Simulation summary

formula; space group; system; theory; result
Nb3Se4; P63/m, no. 176; on the lattice of Nb3Te4; r2SCAN meta-GGA; "average distance from each atom to its closest neighbor 2.633 angstrom; first-shell ⟨d⟩ at the Se site 2.806 angstrom"
In3GaSe3S; P3m1; +2.4% uniaxial strain along [11-20], other dimensions held; PBE+D3(BJ); "average distance from each atom to its closest neighbor 2.590 angstrom; shortest Ga–neighbor distance in the first coordination shell 2.529 angstrom; maximum first-shell Ga–neighbour separation r_max 2.631 angstrom"
magnesium silicon nitride (MgSiN2); R3m, no. 160; +3% biaxial strain in the (0001) plane, other dimensions held; DFT (PBE); "average distance from each atom to its closest neighbor 1.820 angstrom; shortest Si–neighbor distance in the first coordination shell 1.656 angstrom; maximum first-shell Si–neighbour separation r_max 1.656 angstrom"
RbMgF3; Pm-3m; on the lattice of CsMgF3; DFT (PBE); "average distance from each atom to its closest neighbor 2.302 angstrom; avg. NN distance at the Rb site (12 neighbors) 3.006 angstrom"
YPtZn; I4mm; +2.25% shear strain between [001] and [100]; DFT (PBEsol); "average distance from each atom to its closest neighbor 2.769 angstrom; shortest Y–neighbor distance in the first coordination shell 2.821 angstrom; maximum first-shell Y–neighbour separation r_max 3.021 angstrom"
rock salt stannous telluride; Fm-3m, no. 225; +2.4% uniaxial strain along [110], other dimensions held; r2SCAN meta-GGA; "average distance from each atom to its closest neighbor 3.188 angstrom; shortest Sn–neighbor distance in the first coordination shell 3.188 angstrom; maximum first-shell Sn–neighbour separation r_max 3.226 angstrom"
SnAuCuPd; Pmm2, no. 25; on the lattice of PdCuNiSn; DFT (PBEsol); "average distance from each atom to its closest neighbor 2.659 angstrom; avg. NN distance at the Au site (12 neighbors) 2.718 angstrom"
V5B2Si; I4/mcm; +2.4% uniaxial strain along [100], other dimensions held; r2SCAN meta-GGA; "average distance from each atom to its closest neighbor 2.184 angstrom; shortest Si–neighbor distance in the first coordination shell 2.469 angstrom; maximum first-shell Si–neighbour separation r_max 2.677 angstrom"